HSE06 (partly with r2SCAN force constants) + T-matrix and Boltzmann transport gives Zr incorporated on the Ga sublattice in ZnInGaO4 (R3m, No. 160) (ordered model, charge +1, no free-carrier scattering, 1e20 defects/cm³) (remark: the same calculation in r2SCAN missed its lab check on dopants that give free carriers; the real, disordered material conducts heat much less well) a mean phonon-defect scattering rate from the mass change alone (1.5 THz) of 0.052 ns⁻¹. HSE06 (partly with r2SCAN force constants) + T-matrix and Boltzmann transport gives Ga incorporated on the Sn sublattice in rutile SnO2 (P42/mnm, No. 136) (charge +1, no free-carrier scattering, 1e20 defects/cm³) (remark: the same calculation in r2SCAN missed its lab check on dopants that give free carriers) a mean phonon-defect scattering rate from the mass change alone (1.5 THz) of 0.13 ns⁻¹, a mean phonon-defect scattering rate from the mass change alone (2 THz) of 0.45 ns⁻¹, a mean phonon-defect scattering rate from the mass change alone (3 THz) of 3.0 ns⁻¹, a mean phonon-defect scattering rate from the mass change alone (4 THz) of 17 ns⁻¹, a mean phonon-defect scattering rate from the mass change alone (6 THz) of 31 ns⁻¹ and a mean phonon-defect scattering rate from the mass change alone (8 THz) of 22 ns⁻¹.